We ran PBEsol on a (010) slab of orthorhombic RuCoNi (Pmm2, orthorhombic) (8.9 Å film) and found that its electronic DOS in a window of about ±0.2 eV centered on the Fermi energy is 1.493 states/eV per atom, its near-E_F spin polarization is -30.07 % and its largest atomic spin magnetic moment is 1.620 Bohr magnetons.
When a (110) slab of cubic MgTiZn2 (Fm-3m, cubic) (11.1 Å film) is calculated with mBEEF, the electronic DOS in a window of about ±0.2 eV centered on the Fermi energy is 0.638 states/eV per atom.
We ran MS-B86bl on a (11-20) thin film of Y2PtTe (about 12 Å thick (on the ordered crystal's own axes), with Ir for the outermost Pt) (remark: doubtful: the average over energy may be far from the value at the Fermi level itself, and can even change the other way) and found that its electronic DOS in a window of about ±0.2 eV centered on the Fermi energy is 0.395 states/eV per atom.
We ran HSE06 on a (100) thin film of Pd4Au4Ag (about 8 Å thick (on the ordered crystal's own axes)) and found that its electronic DOS in a window of about ±0.2 eV centered on the Fermi energy is 0.437 states/eV per atom.
We ran r2SCAN on a (100) slab of tetragonal Ti4NbGa3 (I4/mmm, tetragonal) (4.4 Å film) and found that its electronic DOS in a window of about ±0.2 eV centered on the Fermi energy is 1.039 states/eV per atom.
We ran mBEEF on a (110) slab of tetragonal Sc2FePt (P4/mmm, tetragonal) (9.0 Å film) and found that its electronic DOS in a window of about ±0.2 eV centered on the Fermi energy is 0.676 states/eV per atom, its near-E_F spin polarization is -7.49 % and its largest atomic spin magnetic moment is 2.784 Bohr magnetons.
We ran vdW-DF3-opt1 on a (10-11) slab of rhombohedral Rh3Al4 (R-3m, rhombohedral) (10.7 Å film) and found that its electronic DOS in a window of about ±0.2 eV centered on the Fermi energy is 0.485 states/eV per atom.
We ran r2SCAN on a (101) slab of tetragonal Ti2Pd3Ag (P4/mmm, tetragonal) (11.0 Å film) and found that its electronic DOS in a window of about ±0.2 eV centered on the Fermi energy is 0.949 states/eV per atom.
When the (100) surface of Nb2Ni (I4/mcm) (12.3 Å film) is calculated with OFR2, the electronic DOS in a window of about ±0.2 eV centered on the Fermi energy is 1.183 states/eV per atom.
We ran rev-vdW-DF2 on α-TiCl3 (R-3, rhombohedral) and found that its electronic DOS in a window of about ±0.2 eV centered on the Fermi energy is 0.680 states/eV per atom, its near-E_F spin polarization is 99.88 % and its largest atomic spin magnetic moment is 0.834 Bohr magnetons.
We ran vdW-DF3-opt2 on a (10-11) slab of hexagonal MgPd3Au3 (P6_3/m, hexagonal) (7.6 Å film) and found that its electronic DOS in a window of about ±0.2 eV centered on the Fermi energy is 0.361 states/eV per atom.
When a (100) slab of tetragonal SrPd2InSi (P4/nmm, tetragonal) (4.3 Å film) is calculated with optB88-vdW (remark: doubtful), the electronic DOS in a window of about ±0.2 eV centered on the Fermi energy is 0.497 states/eV per atom.
When orthorhombic Sc2MnRh3 (Cmmm, orthorhombic) is calculated with r2SCAN, the electronic DOS in a window of about ±0.2 eV centered on the Fermi energy is 0.294 states/eV per atom, the near-E_F spin polarization is 18.51 % and the largest atomic spin magnetic moment is 4.120 Bohr magnetons.
We ran WC on a (10-10) slab of rhombohedral BaNiGa2 (R-3m, rhombohedral) (6.0 Å film) (remark: doubtful) and found that its electronic DOS in a window of about ±0.2 eV centered on the Fermi energy is 0.798 states/eV per atom.
When the (10-11) surface of Mn3Ga4 (R-3m) (3.5 Å film) is calculated with HISS (remark: doubtful), the electronic DOS in a window of about ±0.2 eV centered on the Fermi energy is 0.397 states/eV per atom and the near-E_F spin polarization is 7.08 %.
We ran r2SCAN on the (11-20) surface of BaMg2Ag4Zn (R-3m) (6.9 Å film) and found that its electronic DOS in a window of about ±0.2 eV centered on the Fermi energy is 0.497 states/eV per atom.
When a (010) slab of monoclinic Ca2PdAu (P2_1/m, monoclinic) (6.7 Å film) is calculated with PBEsol, the electronic DOS in a window of about ±0.2 eV centered on the Fermi energy is 0.578 states/eV per atom.
We ran HSE12s on a (110) slab of tetragonal NbNi (P4/mmm, tetragonal) (13.4 Å film) and found that its electronic DOS in a window of about ±0.2 eV centered on the Fermi energy is 0.759 states/eV per atom.
When a (101) slab of tetragonal NbRu3Ge2 (P4/mmm, tetragonal) (5.7 Å film) is calculated with HSE06, the electronic DOS in a window of about ±0.2 eV centered on the Fermi energy is 0.431 states/eV per atom.
When tetragonal RuNi4 (I4/m, tetragonal) is calculated with r2SCAN, the electronic DOS in a window of about ±0.2 eV centered on the Fermi energy is 1.391 states/eV per atom.
We ran HISS on a (10-10) thin film of Sc3Pt2Ga3 (about 12 Å thick (on the ordered crystal's own axes)) and found that its electronic DOS in a window of about ±0.2 eV centered on the Fermi energy is 0.414 states/eV per atom.
We ran r²SCAN+D3(BJ)-ATM on an atomically thin sheet of monoclinic Ta2Te3 (C2/m, monoclinic) (1 layer) and found that its electronic DOS in a window of about ±0.2 eV centered on the Fermi energy is 0.376 states/eV per atom.
We ran PBEsol on the (101) surface of Ca3Mg4 (I4/mmm) (11.1 Å film) (remark: doubtful) and found that its electronic DOS in a window of about ±0.2 eV centered on the Fermi energy is 0.760 states/eV per atom.
When a (100) slab of tetragonal CaAg3In (I4mm, tetragonal) (4.1 Å film) is calculated with r²SCAN+SOC (remark: doubtful), the electronic DOS in a window of about ±0.2 eV centered on the Fermi energy is 0.426 states/eV per atom.